Calculated properties

(12-35)-oriented Mo2TaTi2 surface in R-3m by r²SCAN => work function 3.74 eV
(0001)-oriented MnCu4Te4 surface in P-3m1 by r²SCAN => work function 5.08 eV